AlLa2NiO6 (P4/mmm, no. 123) (+1% biaxial strain parallel to (001), zero out-of-plane strain) was studied in PBEsol (remark: doubtful), where its electronic density of states near the Fermi level (within about 0.2 eV) equals 0.099 states/eV per atom, its spin polarisation in the vicinity of the Fermi level equals 0.46 % and its largest local spin magnetic moment μ_spin equals 0.152 μB.

nickel disilicide (P4/mmm, no. 123) was studied in PBEsol, where its electronic density of states near the Fermi level (within about 0.2 eV) equals 0.362 states/eV per atom and its mean Fermi speed equals 6.546 10⁵ m/s.

FeCoO2 (P4/mmm) (-1.5% biaxial strain in the (001) plane) was studied in PBEsol (remark: not the ground state), where its electronic density of states near the Fermi level (within about 0.2 eV) equals 0.941 states/eV per atom, its mean Fermi speed equals 1.568 10⁵ m/s, its spin polarisation in the vicinity of the Fermi level equals -69.41 %, its largest local spin magnetic moment μ_spin equals 3.675 μB, its strain energy E_s equals 3.718 meV atom⁻¹ and its average in-plane normal stress (+ tensile, − compressive) equals -4.160 GPa.

CoHfNiSi2 (I-4m2, no. 119) (+1.2% [001]/[110] shear strain) was studied in PBEsol, where its electronic density of states near the Fermi level (within about 0.2 eV) equals 0.693 states/eV per atom, its spin polarisation in the vicinity of the Fermi level equals 5.18 %, its largest local spin magnetic moment μ_spin equals 0.285 μB, its strain energy E_s equals 0.629 meV atom⁻¹ and its σ_shear equals 1.305 GPa.

Within PBEsol, AuNiSn8 (C222, no. 21) (biaxially strained by +2.4% in the (100) plane) is found to have an electronic density of states near the Fermi level (within about 0.2 eV) of 0.420 states/eV per atom, a strain energy E_s of 10.00 meV atom⁻¹ and an average in-plane normal stress (+ tensile, − compressive) of 2.667 GPa.

Within rev-vdW-DF2, Ga2Ge2Te5 (P-3m1, no. 164) is found to have an electronic density of states near the Fermi level (within about 0.2 eV) of 0.385 states/eV per atom.

N3TaW2 (P-6m2, no. 187) (biaxially strained by -1% in the (0001) plane) was studied in LDA, where its electronic density of states near the Fermi level (within about 0.2 eV) equals 0.393 states/eV per atom, its strain energy E_s equals 4.842 meV atom⁻¹ and its average in-plane normal stress (+ tensile, − compressive) equals -7.536 GPa.

Within LDA, CuN2Si (P-6m2, no. 187) is found to have an electronic density of states near the Fermi level (within about 0.2 eV) of 0.254 states/eV per atom and a mean Fermi speed of 5.827 10⁵ m/s.

Within PBE, Mo2ReS6 (Cm) (-1.5% biaxial strain in the (001) plane) is found to have an electronic density of states near the Fermi level (within about 0.2 eV) of 0.421 states/eV per atom.

Within LDA+SOC, RuSi2 (Fm-3m, no. 225) is found to have an electronic density of states near the Fermi level (within about 0.2 eV) of 0.739 states/eV per atom and a mean Fermi speed of 5.538 10⁵ m/s.

L12 NbZn3 (Pm-3m, no. 221) was studied in r2SCAN, where its electronic density of states near the Fermi level (within about 0.2 eV) equals 0.328 states/eV per atom, its mean Fermi speed equals 5.757 10⁵ m/s, its Voigt–Reuss–Hill shear modulus equals 80.60 GPa, its Young's modulus (Voigt–Reuss–Hill average) equals 202.1 GPa, its elastic stiffness c11 equals 216.1 GPa and its elastic stiffness c12 equals 96.82 GPa.

cubic SrRuO3 (Pm-3m) was studied in PBE, where its electronic density of states near the Fermi level (within about 0.2 eV) equals 0.461 states/eV per atom, its spin polarisation in the vicinity of the Fermi level equals -1.88 % and its largest local spin magnetic moment μ_spin equals 1.274 μB. When SrRuO3 (perovskite, Pnma) is measured, the ordered moment is 1.4 μB (for Ru, neutron diffraction).

dihafnium nitride (P42/mnm, no. 136) was studied in PBEsol, where its electronic density of states near the Fermi level (within about 0.2 eV) equals 0.419 states/eV per atom.

Within r2SCAN, CoNi2 (Fm-3m) is found to have an electronic density of states near the Fermi level (within about 0.2 eV) of 1.576 states/eV per atom, a mean Fermi speed of 1.623 10⁵ m/s, a spin polarisation in the vicinity of the Fermi level of -85.21 % and a largest local spin magnetic moment μ_spin of 2.065 μB.

Within PBEsol, CI4Pb4 (I4/mmm, no. 139) is found to have an electronic density of states near the Fermi level (within about 0.2 eV) of 0.286 states/eV per atom.

CoPd (P3m1, no. 156) (uniaxial strain ∥ [0001]: +1.2%) was studied in PBE, where its electronic density of states near the Fermi level (within about 0.2 eV) equals 1.048 states/eV per atom, its spin polarisation in the vicinity of the Fermi level equals -68.98 %, its largest local spin magnetic moment μ_spin equals 2.045 μB, its strain energy E_s equals 1.452 meV atom⁻¹ and its σ (uniaxial, tension positive) equals 2.835 GPa. Experimentally, unstrained CoPd (phase not stated) has an ordered moment of 2 μB (for Co, neutron diffraction).

Within PBEsol, NiRuSi4 (R-3m, no. 166) is found to have an electronic density of states near the Fermi level (within about 0.2 eV) of 0.352 states/eV per atom.

Within WC, GeHgO3 (R32, no. 155) (-3% biaxial strain parallel to (0001), zero out-of-plane strain) (remark: doubtful) is found to have an electronic density of states near the Fermi level (within about 0.2 eV) of 0.029 states/eV per atom.

ordered Mo0.5W0.5Co2 (F-43m, no. 216) was studied in PBE, where its electronic density of states near the Fermi level (within about 0.2 eV) equals 1.657 states/eV per atom, its spin polarisation in the vicinity of the Fermi level equals -14.12 % and its largest local spin magnetic moment μ_spin equals 0.436 μB.

Within PBEsol, iron monosilicide (Fm-3m, no. 225) (remark: not the ground state) is found to have an electronic density of states near the Fermi level (within about 0.2 eV) of 1.392 states/eV per atom, a mean Fermi speed of 2.539 10⁵ m/s, a spin polarisation in the vicinity of the Fermi level of -60.44 %, a largest local spin magnetic moment μ_spin of 1.193 μB and a relative total energy (P213 phase taken as zero) of 839.3 meV atom⁻¹.

cadmium germanium nitride (R3m, no. 160) (under an applied pressure of 12 GPa) was studied in TPSS (remark: doubtful), where its electronic density of states near the Fermi level (within about 0.2 eV) equals 0.086 states/eV per atom.

Within PBE, ordered Al0.75In0.25Sb (Pm-3m, no. 221) is found to have an electronic density of states near the Fermi level (within about 0.2 eV) of 0.572 states/eV per atom.

Within PBE, L12-ordered Fe3Pt (biaxially strained by -1% in the (001) plane) is found to have an electronic density of states near the Fermi level (within about 0.2 eV) of 1.067 states/eV per atom, a mean Fermi speed of 2.903 10⁵ m/s, a spin polarisation in the vicinity of the Fermi level of -63.79 %, a largest local spin magnetic moment μ_spin of 2.700 μB, a strain energy E_s of 0.404 meV atom⁻¹ and an average in-plane normal stress (+ tensile, − compressive) of -0.795 GPa. When unstrained Fe3Pt (Cu3Au type, Pm-3m) is measured, the ordered moment is 2.7 μB (for Fe, 4.2 K, atomically ordered).

AlTl (Cmmm, no. 65) was studied in r2SCAN, where its electronic density of states near the Fermi level (within about 0.2 eV) equals 0.428 states/eV per atom and its mean Fermi speed equals 14.24 10⁵ m/s.

Within PBEsol, NaLaRu2O6 (Amm2) (+3% biaxial strain in the (001) plane) is found to have an electronic density of states near the Fermi level (within about 0.2 eV) of 0.635 states/eV per atom, a spin polarisation in the vicinity of the Fermi level of -5.91 % and a largest local spin magnetic moment μ_spin of 0.323 μB.

Within PBEsol, WIrAl3 (I4mm) is found to have an electronic density of states near the Fermi level (within about 0.2 eV) of 0.703 states/eV per atom.

HgPb2Sn2Te5 (P4mm, no. 99) (under an applied pressure of 2 GPa) was studied in LDA, where its electronic density of states near the Fermi level (within about 0.2 eV) equals 0.320 states/eV per atom.

SnReSe2Te2 (Pm) was studied in rev-vdW-DF2, where its electronic density of states near the Fermi level (within about 0.2 eV) equals 0.462 states/eV per atom.

MoPtSi3W (Amm2, no. 38) (in the WMoGeSi3 lattice) was studied in r2SCAN, where its electronic density of states near the Fermi level (within about 0.2 eV) equals 0.672 states/eV per atom.

Within LDA, MnFe2Si (Fm-3m) (-2% uniaxial strain along [111]) is found to have an electronic density of states near the Fermi level (within about 0.2 eV) of 0.969 states/eV per atom, a mean Fermi speed of 1.382 10⁵ m/s, a spin polarisation in the vicinity of the Fermi level of 97.84 % and a largest local spin magnetic moment μ_spin of 2.710 μB.

Al3CuNi (P3m1, no. 156) (under an applied pressure of 5 GPa) was studied in PBE, where its electronic density of states near the Fermi level (within about 0.2 eV) equals 0.194 states/eV per atom.

Within PBEsol, AsBaPPd2 (P4mm, no. 99) (+1.5% [001]/[100] shear strain) is found to have an electronic density of states near the Fermi level (within about 0.2 eV) of 0.395 states/eV per atom, a strain energy E_s of 0.378 meV atom⁻¹ and a σ_shear of 0.419 GPa.